Calculated properties

Hf2NbGa (P4/mmm) / DFT (PBEsol) / minimum optical phonon frequency ω_min at the Γ point (imaginary modes negative): 102.7 cm^-1
intermetallic YCu2Zn3 (P6/mmm, No. 191), Sc-for-Y substitution (Sc_Y), 1 out of 6 / DFT (r2SCAN) / electronic DOS in a window of about ±0.4 eV centered on the Fermi energy: 0.441 states/eV per atom
lanthanum palladium oxide (La2PdO2) (I4/mmm, No. 139) / r2SCAN+D3(BJ)-ATM (remark: doubtful) / electron band mass: 0.59 m₀
niobium cobalt phosphide (NbCoP) (P-62m, No. 189) / DFT (r2SCAN) / average volume per atom: 13 Å³ per atom
HfSe3 (hafnium triselenide) (P2_1/m, No. 11), Cu-for-Se substitution (Cu_Se) (site 1 of 3), 1 out of 24 / HSE06+D3(BJ) / calculated HOMO-LUMO gap: 0.000 eV
Ti5WGe2Si2 (Cmmm), (010) surface, 4.4 Å film / DFT (PBEsol) / workfunction: 3.9 eV
zirconium aluminum silicide (ZrAl2Si) (I4/mmm, No. 139), (100) surface plane, t_film = 9.6 Å / DFT (PBEsol) / workfunction: 4.5 eV
intermetallic Cu2Al(001) surface (I4_1/amd, No. 141), t_film = 11.1 Å / DFT (PBEsol) (remark: doubtful) / workfunction: 4.5 eV
intermetallic TiTaNiAu (P4mm, No. 99) / DFT-LDA / electronic DOS in a window of about ±0.2 eV centered on the Fermi energy: 0.509 states/eV per atom / mean magnitude of the group velocity on the Fermi surface: 4.386 10⁵ m/s
intermetallic V5W3 (Cmmm, No. 65) / r2SCAN+SOC / average volume per atom: 14 Å³ per atom
barium palladium copper silicide (BaPdCuSi) (R3m, No. 160) / mTASK / electronic DOS in a window of about ±0.4 eV centered on the Fermi energy: 0.337 states/eV per atom
intermetallic PtCu (Pmc2_1, No. 26), Pd-for-Pt substitution (Pd_Pt) (next to 9 Cu and 3 Pt), 1 out of 12 / DFT (PBEsol) / electronic DOS in a window of about ±0.4 eV centered on the Fermi energy: 0.719 states/eV per atom
CdHg4Se3S2 (P1) / Stillinger-Weber (force field) / VRH shear modulus G: 23.18 GPa / Hill-averaged Young's modulus: 61.32 GPa / highest Γ-point phonon frequency of the simulation cell: 341.9 cm^-1 / ΔH_mix relative to CdHg4Se5 (I-4) and CdHg4S5 (I-4): 1.635 meV atom⁻¹ / isotropic Poisson ratio (VRH): 0.323 / longitudinal wave velocity of the polycrystalline aggregate: 3.430 km s⁻¹
Sc3AsS2 (C2/m, No. 12), P-for-As substitution (P_As), 1 out of 5 / PET-OMAD-S (machine-learned potential) / energy of substitution: -0.5 eV
GaAlBN3 (Cmc2_1, No. 36), neutral Al-on-Ga antisite (Al_Ga), 24-atom supercell / DFT (r2SCAN) / avg. 1NN radial relaxation around the defect (+ outward, − inward): -0.044 Å / largest displacement of a host atom: 0.055 Å
Y3BiO6 (R-3), Ge substituting for Bi (site 2 of 2), 1 in 4 / DFT (r2SCAN) / net spin magnetic moment per cell: 1 μ_B / largest single-site spin moment (m_max): 0.271 μ_B
cesium indium bromide (Cs3InBr4) (I4/mmm, No. 139) / DFT (PBEsol) / relative permittivity εr (electronic contribution, averaged over directions): 3.286 / static refractive index n(0) averaged over directions: 1.813
L12 TiPd3 (Pm-3m), Ni substituting for Ti, 1 in 8 / DFT (r2SCAN) (remark: doubtful) / electronic DOS in a window of about ±0.4 eV centered on the Fermi energy: 0.417 states/eV per atom
palladium nickel germanide (PdNiGe2) (P2_1/m, No. 11), Ga-for-Ge substitution (Ga_Ge) (8-fold site), dopant: Ga, 12.5% / DFT (r2SCAN) / electronic DOS in a window of about ±0.4 eV centered on the Fermi energy: 0.301 states/eV per atom
Nb2MoGa2 (P4/mbm), (100) surface, 6.7 Å film / hybrid DFT (HSE06) / calculated VBM–CBM gap: 0.0 eV
wurtzite-stannite copper zinc silicon sulfide, C-for-Si substitution (C_Si), 1 out of 4 / r2SCAN+D4+SOC / calculated largest gap near EF: 1.516 eV / calculated HOMO-LUMO gap: 1.516 eV [experiment: undoped Cu2ZnSiS4 (orthorhombic, wurtzite-derived, Pmn21): band gap 3.25 eV]
intermetallic SrCa2Au3(110) surface (P4/mmm, No. 123), t_film = 5.1 Å / DFT (r2SCAN) / average nearest-neighbor distance: 2.949 Å / height difference between the highest and lowest nuclei in the film: 2.957 Å / minimum distance between any two atoms: 2.899 Å
cesium potassium osmium oxide (CsK2OsO4) (I-4m2, No. 119), (100) surface plane, t_film = 9.6 Å / hybrid DFT (HSE06) / calculated VBM–CBM gap: 0.6 eV
intermetallic Au2Ag8Zn(001) surface (C2/m, No. 12), t_film = 12.3 Å / r2SCAN+SOC / calculated VBM–CBM gap: 0.0 eV
intermetallic Ti3MoNi2(110) surface (P4/mmm, No. 123), t_film = 6.6 Å / PET-OMat-S (machine-learned potential) / surface energy per unit area: 2.0 J m⁻²
PtSbAs(110) surface (P2_1/c, No. 14), t_film = 8.8 Å / DFT (r2SCAN) / electronic DOS in a window of about ±0.2 eV centered on the Fermi energy: 0.332 states/eV per atom
MgCdSSe(110) surface (P4/mmm, No. 123), t_film = 13.6 Å / HISS / calculated lowest direct band-gap energy E_dir: 2.051 eV
strontium palladium phosphide (SrPd3P) (C2/m, No. 12), neutral Pd-on-Sr antisite (Pd_Sr), 30-atom supercell, elemental reference states / DFT (r2SCAN) / formation energy: 3.6 eV
Sc10Ge4N3 (I4/mmm), neutral N vacancy (site 1 of 2), 34-atom cell, from the pure elements / r2SCAN+D3(BJ) / formation energy: 5.0 eV
intermetallic AgCu4Al2(100) surface (I4/mmm, No. 139), t_film = 7.5 Å / r2SCAN+D3(BJ)-ATM (remark: doubtful: it includes the strain energy of another functional's geometry) / surface energy per unit area: 1.9 J m⁻²
Pt3TeS2Se3 (Cm, No. 8) / r2SCAN+D3(BJ) / average volume per atom: 21 Å³ per atom
Cd5S3Se2 (Immm), neutral S vacancy (site 2 of 2), 30-atom cell, from the pure elements / r2SCAN-L (remark: doubtful: it includes the strain energy of another functional's geometry) / formation energy: 2.6 eV